First-principles data

Compound; Space group; System; Theory; Remark; Result
Ir(111) (clean surface); -; Mo atom (bonded to 6 F, and to Ir of the surface) of intact adsorbed MoF6, adsorbed at an areal density of 0.98/nm²; r2SCAN ΔSCF on r2SCAN+rVV10 geometries; "not checked against measurements; partly dissociated, with a bond stretched by over 18%; less sure for a transition metal in a compound"; "Mo 3d5/2 chemical shift from molybdenum bonded to 6 F in the free MoF6 molecule, vacuum-referenced by adding the adsorbate-free surface's work function -7.23 eV; initial-state Mo 3d5/2 binding energy shift (vs. Mo bound to 6 F in gaseous MoF6, work function of the adsorbate-free surface added) -2.81 eV; final-state (FS) term of the Mo 3d5/2 CLS (ref. Mo bound to 6 F in MoF6 gas, adsorbate-free surface WF added) -4.42 eV"
gaseous LaCl2(SH); -; name: dichloro(sulfanyl)lanthanum; binary-encounter-Bethe (BEB) theory on Hartree-Fock orbitals with an ωB97M-V threshold; "not checked against measurements; Hartree-Fock's electronic state may differ from DFT's"; "total electron ionization cross section at 10 eV 0.0363 Å²; total electron ionization cross section at 12 eV 0.624 Å²; total electron ionization cross section at 15 eV 3.02 Å²; total electron ionization cross section at 20 eV 6.92 Å²; total electron ionization cross section at 30 eV 11.4 Å²; total electron ionization cross section at 50 eV 14.8 Å²"
Σ33 (118)[1-10] symmetric tilt grain boundary in bcc Nb; -; -; PBEsol + Landauer transport; the same calculation in r2SCAN missed its lab check; "RA 0.582 fΩ m²; mean electron reflectivity 53.2 %; ballistic Landauer conductance per unit area 0.9142 ×10¹⁵ S/m²"
the gas-phase dissociation AlH2(tBu) → AlH2 + tBu; -; -; B2GP-PLYP-D3(BJ)//ωB97X-D3(BJ); not checked against measurements; 0 K bond dissociation energy 2.86 eV
gaseous PdMe2; -; name: dimethylpalladium; ωB97M-V without VV10//ωB97X-D3(BJ); not checked against measurements; rotationally averaged electronic polarisability in the static limit 9.78 Å^3
amorphous In-Ga-Zn oxide (In:Ga:Zn = 1:1:2); -; "In atom (with a share of the trapped electrons; neighbours O at 2.10, 2.15 and 2.23 Å; nearest metal Zn at 2.78 Å; 1.76 Å from the defect) at an O vacancy (charge 0; the missing O was bonded to 1 In and 2 Zn; nearest metals In at 1.8 Å, Zn at 1.8 Å, Zn at 2.2 Å, Zn at 2.8 Å and In at 3.4 Å)"; r2SCAN ΔSCF; "not checked against measurements; a learned potential made the glass"; indium 3d core-level binding energy minus its mean value in the film without defects -0.44 eV
bare W(110) slab; -; "reaction [C5H14NSi]* + Mo(MeCp)(CO)2(NO) → MeCp* + [C5H14NSi]Mo(CO)2(NO)* (Mo(MeCp)(CO)2(NO) = dicarbonyl(methylcyclopentadienyl)(nitrosyl)molybdenum) at a full inhibitor layer of (dimethylamino)trimethylsilane (bound by SiMe3(NMe2) → SiC5H14N* + ½ H2; 2.0 per nm²), 1.48 nm² of surface per supercell"; optB88-vdW//r2SCAN+rVV10; "not checked against measurements; from a constrained structure, not a true saddle"; "transition-state level, with the zero of energy at the separated reactants 2.79 eV; ΔE‡ (from the adsorbed state) 3.56 eV"
wurtzite-structure BeO with 8.33% of its cation sites occupied by Mg; -; σ = 0, single SQS configuration, Be44Mg4O48; r2SCAN; not checked against measurements; kt² 1.5 %
gas-phase dissociation InMe3(NHMe2) → InMe2(NHMe2) + CH3; -; -; ωB97M-V//ωB97X-D3(BJ); not checked against measurements; 0 K bond dissociation energy 2.88 eV
low-density amorphous structure of InGaZnO4 at 5.53 grams per cubic centimetre; -; "O atom (bonded to 1 In, 2 Ga and 1 Zn; 3.14 Å from the defect) at interstitial H (charge -1; as H on metal; nearest metals Zn at 1.7 Å, Ga at 1.8 Å, Zn at 2.2 Å, Ga at 2.9 Å and Ga at 3.1 Å)"; LAK on r2SCAN geometries; "such values missed their lab check; a learned potential made the glass; usually not the lowest form at this charge"; nuclear quadrupole coupling constant C_Q of ¹⁷O 2.69 MHz
wurtzite-structure AlN with 8.33% of its cation sites occupied by In; -; (0001) film, -1% epitaxial strain, one Al44In4N48 SQS supercell; PBEsol; not checked against measurements; "a-axis length 3.115 Å; cell length c 5.078 Å"
wurtzite GaN; P63mc; Si on N's site, charge 0, Cs but nearly C3v symmetry; HSE06 at r2SCAN's lattice; -; average Si–Ga bond length over 4 bonds to the defect Si 2.243 Å
bilayer of H-WSTe (Te-W-S from the bottom) on WSe2 sliding from AbA BaB to AbA CbC stacking; -; sites labeled bottom to top, uppercase for anions and lowercase for cations, strained to the same lattice parameter; rev-vdW-DF2; not checked against measurements; "in-plane lattice constant 3.322 Å; change in electrostatic potential difference across the slab (vacuum above minus vacuum below) 24.8 mV; switchable 2D polarization (half the absolute change in out-of-plane dipole moment per unit area) 0.110 pC/m"
reaction Ru(acac)2(CO)2* + O* → Ru(acac)2(CO)* + CO2* on Ru(0001); -; acac: acetylacetonate; harmonic transition-state theory on r2SCAN+rVV10//rev-vdW-DF2; "the same calculation in rev-vdW-DF2 missed its lab check on barriers; only an estimate, as no saddle converged"; "lg(kf/s⁻¹) at 200 °C, site-normalised, unit coverages -2.6; lg(kf/s⁻¹) at 300 °C, site-normalised, unit coverages 0.1; lg(kf/s⁻¹) at 400 °C, site-normalised, unit coverages 2.0; lg(k_rev/s⁻¹) at 300 °C, site-normalised, unit coverages -0.8"
protolytic cleavage of a ligand from RhCl(CO)2 by (CH3)2NNH2 yielding Rh(CH3N(CH3)NH)(CO)2 and HCl in the gas phase; -; -; ωB97M-V//ωB97X-D3(BJ); -; "Eckart tunneling correction factor for the highest transition state at 100 °C 1; Eckart tunneling correction factor for the highest transition state at 200 °C 1; Eckart tunneling correction factor for the highest transition state at 300 °C 1; Eckart tunneling correction factor for the highest transition state at 400 °C 1"
reaction 2 Co(acac)2(g) + 9 Al(CH3)3(g) → Co2Al9(s) + 5/6 CH3CHCH2(g) + 21/2 C2H4(g) + 8 CO(g) + 31/2 CH4(g); -; acac: acetylacetonate; optB88-vdW//rev-vdW-DF2; this method missed its lab check, putting depositions too far uphill; "E_elec(products) − E_elec(reactants) 5.52 eV; reaction free energy at 200 °C with each gas at 1 bar -9.05 eV; reaction free energy at 300 °C with each gas at 1 bar -11.88 eV; reaction free energy at 400 °C with each gas at 1 bar -14.64 eV"